Computed values

Within r2SCAN+rVV10, Na4Mg2Sn6B9N9Se16 (P3m1) is found to have a density of 4.56 g/cc, an E_hull (compound itself excluded from the hull) of 35 meV/atom and a crystal binding energy relative to isolated atoms of 4.75 eV atom⁻¹.
PaO(BO3) (Pmma) was studied in r2SCAN+rVV10, where its density equals 5.56 g/cc, its E_hull (compound itself excluded from the hull) equals 36 meV/atom and its crystal binding energy relative to isolated atoms equals 7.40 eV atom⁻¹.
SrCu7O12 (Im-3) was studied in r2SCAN, where its density equals 6.29 g/cc, its E_hull (compound itself excluded from the hull) equals 58 meV/atom, its crystal binding energy relative to isolated atoms equals 4.00 eV atom⁻¹ and its DOS(EF) equals 0.40 per eV per atom.
BaLaPd2 (P21/m) was studied in r2SCAN, where its density equals 7.30 g/cc, its E_hull (compound itself excluded from the hull) equals 47 meV/atom, its crystal binding energy relative to isolated atoms equals 4.21 eV atom⁻¹ and its DOS(EF) equals 0.71 per eV per atom.
Ir5Be3Si2 (P212121) was studied in r2SCAN, where its density equals 14.25 g/cc, its E_hull (compound itself excluded from the hull) equals 162 meV/atom, its crystal binding energy relative to isolated atoms equals 6.23 eV atom⁻¹ and its DOS(EF) equals 0.35 per eV per atom.
BaW4N6 (Pmm2) was studied in r2SCAN, where its density equals 11.49 g/cc, its E_hull (compound itself excluded from the hull) equals -69 meV/atom, its crystal binding energy relative to isolated atoms equals 6.44 eV atom⁻¹ and its DOS(EF) equals 0.13 per eV per atom.
MgHfW3O12 (P213) was studied in r2SCAN, where its density equals 4.80 g/cc, its E_hull (compound itself excluded from the hull) equals 46 meV/atom and its crystal binding energy relative to isolated atoms equals 6.54 eV atom⁻¹.
Within r2SCAN, Ba4Bi2RhIrO10 (P-1) is found to have a density of 7.98 g/cc, an E_hull (compound itself excluded from the hull) of 77 meV/atom and a crystal binding energy relative to isolated atoms of 4.90 eV atom⁻¹.
Within r2SCAN+rVV10, Pt3GeBi5 (P31m) is found to have a density of 12.72 g/cc, an E_hull (compound itself excluded from the hull) of 75 meV/atom, a crystal binding energy relative to isolated atoms of 4.13 eV atom⁻¹ and a DOS(EF) of 0.40 per eV per atom.
V4Cr2Tc3 (P-3m1) was studied in r2SCAN, where its density equals 8.28 g/cc, its crystal binding energy relative to isolated atoms equals 5.22 eV atom⁻¹ and its DOS(EF) equals 0.618 per eV per atom.
Within r2SCAN+U+rVV10, Co5O8 (P-3m1) is found to have a density of 5.66 g/cc and an E_hull (compound itself excluded from the hull) of 126 meV/atom.
Within r2SCAN, LaY3Hf2Ta2N10 (P1) is found to have a density of 7.90 g/cc, an E_hull (compound itself excluded from the hull) of 56 meV/atom and a crystal binding energy relative to isolated atoms of 6.84 eV atom⁻¹.
Cr2HfO8 (P-1) was studied in r2SCAN+rVV10, where its density equals 4.25 g/cc, its E_hull (compound itself excluded from the hull) equals 8 meV/atom and its crystal binding energy relative to isolated atoms equals 5.66 eV atom⁻¹.
Pt3Si (Pm-3m) was studied in r2SCAN, where its density equals 15.79 g/cc, its E_hull (compound itself excluded from the hull) equals 126 meV/atom, its crystal binding energy relative to isolated atoms equals 5.89 eV atom⁻¹ and its DOS(EF) equals 0.37 per eV per atom. Experimentally, Pt3Si (phase not stated) has a density of 17.549 g/cm³ (X-ray).
Ni3Au2Al4 (I4/mmm) was studied in r2SCAN, where its density equals 9.40 g/cc, its E_hull (compound itself excluded from the hull) equals 21 meV/atom, its crystal binding energy relative to isolated atoms equals 4.45 eV atom⁻¹ and its DOS(EF) equals 0.33 per eV per atom.
TaAsO4 (Pna21) was studied in r2SCAN, where its density equals 6.67 g/cc, its E_hull (compound itself excluded from the hull) equals 34 meV/atom and its crystal binding energy relative to isolated atoms equals 6.00 eV atom⁻¹.
Within r2SCAN, NaLuO2 (R-3m) is found to have a density of 7.31 g/cc, an E_hull (compound itself excluded from the hull) of -141 meV/atom and a crystal binding energy relative to isolated atoms of 5.83 eV atom⁻¹.
Sr4UON4 (I4/m) was studied in r2SCAN, where its density equals 6.31 g/cc, its E_hull (compound itself excluded from the hull) equals 7 meV/atom and its crystal binding energy relative to isolated atoms equals 5.08 eV atom⁻¹.
Within r2SCAN, Ca7Ag24AuF48 (Cmm2) is found to have a density of 5.20 g/cc, an E_hull (compound itself excluded from the hull) of 76 meV/atom and a crystal binding energy relative to isolated atoms of 3.57 eV atom⁻¹.
Within r2SCAN, PdGe (Cmcm) is found to have a density of 9.23 g/cc, an E_hull (compound itself excluded from the hull) of 187 meV/atom, a crystal binding energy relative to isolated atoms of 4.22 eV atom⁻¹ and a DOS(EF) of 0.33 per eV per atom.
Within r2SCAN, CoRh3 (P63/mmc) is found to have a density of 11.54 g/cc, an E_hull (compound itself excluded from the hull) of 17 meV/atom, a crystal binding energy relative to isolated atoms of 5.24 eV atom⁻¹ and a DOS(EF) of 0.78 per eV per atom.
Within r2SCAN+rVV10, K5LaBi4Te10 (C2/m) is found to have a density of 5.52 g/cc, an E_hull (compound itself excluded from the hull) of 5 meV/atom and a crystal binding energy relative to isolated atoms of 3.13 eV atom⁻¹.
W8OsSi18 (I4/mmm) was studied in r2SCAN, where its density equals 9.97 g/cc, its E_hull (compound itself excluded from the hull) equals 57 meV/atom, its crystal binding energy relative to isolated atoms equals 6.05 eV atom⁻¹ and its DOS(EF) equals 0.19 per eV per atom.
ZrAl (P4/mmm) was studied in r2SCAN, where its density equals 5.11 g/cc, its E_hull (compound itself excluded from the hull) equals 64 meV/atom, its crystal binding energy relative to isolated atoms equals 5.12 eV atom⁻¹ and its DOS(EF) equals 0.68 per eV per atom. When ZrAl (Cmcm) is measured, the density is 5.022 g/cm³ (X-ray density).